Computed values

With B3LYP-D4/C-PCM, we obtain for the first transition state for hydrolysis of the Ga-As bond of the GaAs cluster model Ga(OH)2(H2O)-AsH2 in aqueous solution (4 further explicit waters, in pure water, hydrolysis; at this point: H transfer) a Ga-As distance (bond to the leaving group) of 2.449 Å and a magnitude of the imaginary frequency of 1011 cm-1.

With B3LYP-D4/C-PCM, we obtain for the second transition state in the aqueous cleavage of the Ga-As bond of Ga(OH)2(H2O)-AsH2 (a cluster model of GaAs) by acetic acid (3 further explicit waters, etchant at 1 mol/L, a path on which the metal first binds the new group; at this point: Ga-O forms and H transfer) a Ga-As distance (bond to the leaving group) of 2.479 Å, a magnitude of the imaginary frequency of 722 cm-1, a Ga-O distance (forming bond) of 2.982 Å and an angle between the forming bond and the bond to the leaving group of 71 degrees.

With B3LYP-D4/C-PCM, we obtain for the intermediate in the aqueous cleavage of the Ga-As bond of Ga(OH)2(H2O)-AsH2 (a cluster model of GaAs) by water (3 further explicit waters, in pure water, hydrolysis; at this point: with the bond whole and no new group other than water on the metal) a Ga-As distance (bond to the leaving group) of 2.493 Å.

With B3LYP-D4/C-PCM, we obtain for the third intermediate in the aqueous oxidation of the Ga-As bond of GaCl2(H2O)-AsH2 (a cluster model of GaAs) by Br2 (3 further explicit waters, etchant at 1 mol/L, multistep oxidation; at this point: with the bond whole and no new group other than water on the metal after the oxidant has split) a Ga-As distance (bond to the leaving group) of 2.494 Å.

With B3LYP-D4/C-PCM, we obtain for the intermediate in the aqueous oxidation of the Ga-As bond of Ga(OH)2(H2O)-AsH2 (a cluster model of GaAs) by H2O2 (no further explicit waters, etchant at 1 mol/L, multistep oxidation; at this point: with the bond whole and a new group other than water on the metal) a Ga-As distance (bond to the leaving group) of 2.424 Å.